Calculated properties

| Crystal | Case | Functional | Remark | Shortest edge of the pseudocubic cell [Å] | Middle edge of the pseudocubic cell [Å] | Longest edge of the pseudocubic cell [Å] |
|---|---|---|---|---|---|---|
| ZrO2:Ce (P21/c monoclinic, Ce on 6.25% of cation sites) with the dopants filling neighbouring cation layers in turn, the layers normal to the b axis of the polar phase | variable-cell relaxation to zero stress, Zr30Ce2O64 supercell | r2SCAN+rVV10 | - | 5.153 | 5.254 | 5.301 |
| monoclinic P21/c ZrO2 with 12.5% cation-site La doping and 3.12% of O sites vacant for charge compensation | zero external stress, random alloy modelled by one Zr28La4O62 SQS | HSE06 | not checked against measurements | 5.225 | 5.254 | 5.378 |
| antipolar orthorhombic (Pbca) ZrO2 with La on 6.25% of the cation sites and compensating vacancies on 1.56% of the O sites, with the dopants filling adjacent cation planes in turn, normal to the polar phase's b axis | variable-cell relaxation to zero stress, Zr30La2O63 supercell | PBEsol | not checked against measurements | 5.053 | 5.113 | 5.273 |
| antipolar orthorhombic Pbca HfO2 with an aluminum cation fraction of 6.25% and a compensating oxygen-vacancy concentration of 1.56% of O sites | epitaxial constraint: polar phase (001), biaxial strain +3%, orientation of lowest energy for this phase, 1 SQS, Hf30Al2O63 | r2SCAN+rVV10 | not checked against measurements | 4.861 | 5.148 | 5.379 |
| monoclinic P21/c HfO2 with 6.25% cation-site Dy doping and 1.56% of O sites vacant for charge compensation | zero external stress, random alloy modelled by one Hf30Dy2O63 SQS | r2SCAN+rVV10 | not checked against measurements | 5.130 | 5.189 | 5.294 |
| Ba-doped orthorhombic Pbcn HfO2 with 3.12% of cation sites doped and charge-compensating O vacancies on 1.56% of O sites | epitaxial constraint: polar phase (111), biaxial strain +3%, orientation of lowest energy for this phase, 1 SQS, Hf31BaO63 | r2SCAN+rVV10 | not checked against measurements | 5.042 | 5.175 | 5.519 |
| monoclinic P21/c ZrO2 with 6.25% cation-site Zn doping and 3.12% of O sites vacant for charge compensation | zero external stress, random alloy modelled by one Zr30Zn2O62 SQS | LDA | not checked against measurements | 5.095 | 5.157 | 5.245 |
| yttrium-doped tetragonal HfO2 (space group P42/nmc) with Y on 12.5% of its cation sites and compensating vacancies on 3.12% of its O sites | zero external stress, random alloy modelled by one Hf28Y4O62 SQS | r2SCAN | the tetragonal cell is distorted, and is tetragonal only on average | 5.116 | 5.118 | 5.141 |
| aluminum-doped tetragonal ZrO2 (space group P42/nmc) with Al on 6.25% of its cation sites and compensating vacancies on 1.56% of its O sites | epitaxial constraint: polar phase (111), biaxial strain -1%, orientation of lowest energy for this phase, 1 SQS, Zr30Al2O63 | r2SCAN+rVV10 | not checked against measurements | 5.059 | 5.066 | 5.213 |
| (Y, Nb) co-doped monoclinic ZrO2 (P21/c) with 6.25% Y and 6.25% Nb on the cation sites | zero external stress, random alloy modelled by one Zr28Y2Nb2O64 SQS | PBEsol | not checked against measurements | 5.134 | 5.216 | 5.301 |
| tetragonal (P42/nmc) Hf0.5Zr0.5O2 co-doped with 12.5 at.% Lu and 12.5 at.% Nb (cation basis) | zero external stress, random alloy modelled by one Hf12Zr12Lu4Nb4O64 SQS | r2SCAN+rVV10 | not checked against measurements | 5.079 | 5.093 | 5.181 |
| neodymium-doped tetragonal ZrO2 (space group P42/nmc) with Nd on 12.5% of its cation sites and compensating vacancies on 3.12% of its O sites | zero external stress, random alloy modelled by one Zr28Nd4O62 SQS | HSE06 | not checked against measurements | 5.142 | 5.145 | 5.188 |
| P21/c monoclinic ZrO2 with 12.5% Gd and 6.25% Ge cation-site substitution and 3.12% compensating O-site vacancies | zero external stress, random alloy modelled by one Zr26Gd4Ge2O62 SQS | r2SCAN+rVV10 | not checked against measurements | 5.154 | 5.200 | 5.379 |
| P21/c monoclinic Hf0.5Zr0.5O2 with 6.25% Gd and 3.12% Ce cation-site substitution and 1.56% compensating O-site vacancies | zero external stress, random alloy modelled by one Zr15Hf14Gd2CeO63 SQS | PBEsol | not checked against measurements | 5.166 | 5.213 | 5.326 |
| tetragonal (P42/nmc) Hf0.5Zr0.5O2 with uncompensated O vacancies on 1.56% of the O sites | zero external stress, random alloy modelled by one Hf16Zr16O63 SQS | PBEsol | not checked against measurements | 5.055 | 5.055 | 5.168 |
| t-ZrO2 (space group P42/nmc) with 6.25% Si placed in adjacent cation planes in turn, the planes perpendicular to b of the polar phase | variable-cell relaxation to zero stress, Zr30Si2O64 supercell | HSE06 | not checked against measurements | 5.060 | 5.062 | 5.157 |
| antipolar orthorhombic Pbca Hf0.5Zr0.5O2 with a titanium cation fraction of 25% | zero external stress, random alloy modelled by one Hf12Zr12Ti8O64 SQS | PBEsol | not checked against measurements | 4.925 | 4.994 | 5.166 |
| monoclinic (P21/c) Hf0.5Zr0.5O2 with Sr on 9.38% of the cation sites and compensating vacancies on 4.69% of the O sites | stress-free, one quasi-random Zr15Hf14Sr3O61 cell | HSE06 | not checked against measurements | 5.178 | 5.208 | 5.333 |
| antipolar orthorhombic Pbca ZrO2 with a strontium cation fraction of 3.12% and a compensating oxygen-vacancy concentration of 1.56% of O sites | epitaxial constraint: polar phase (001), biaxial strain -3%, orientation of lowest energy for this phase, 1 SQS, Zr31SrO63 | r2SCAN+rVV10 | not checked against measurements | 4.914 | 5.123 | 5.321 |
| antipolar orthorhombic Pbca Hf0.25Zr0.75O2 with an uncompensated oxygen-vacancy concentration of 6.25% of O sites | zero external stress, random alloy modelled by one Zr24Hf8O60 SQS | PBEsol | not checked against measurements | 5.018 | 5.019 | 5.240 |
| tetragonal (P42/nmc) Hf0.5Zr0.5O2 doped with 6.25 at.% Sn (cation basis) | epitaxial constraint: polar phase (001), biaxial strain 0%, orientation of lowest energy for this phase, 1 SQS, Hf15Zr15Sn2O64 | r2SCAN | not checked against measurements | 5.047 | 5.090 | 5.275 |
| Pbcn-Hf0.5Zr0.5O2 containing 3.12 at.% Ta (cation basis) and 1.56 at.% N (anion basis) | zero external stress, random alloy modelled by one Zr16Hf15TaO63N SQS | PBEsol | not checked against measurements | 4.942 | 5.194 | 5.694 |
| samarium-doped tetragonal ZrO2 (space group P42/nmc) with Sm on 12.5% of its cation sites and compensating vacancies on 3.12% of its O sites | zero external stress, random alloy modelled by one Zr28Sm4O62 SQS | r2SCAN+rVV10 | not checked against measurements | 5.148 | 5.149 | 5.177 |
| P21/c monoclinic HfO2 with 12.5% Al and 6.25% Ge cation-site substitution and 3.12% compensating O-site vacancies | zero external stress, random alloy modelled by one Hf26Al4Ge2O62 SQS | r2SCAN+rVV10 | not checked against measurements | 5.064 | 5.081 | 5.259 |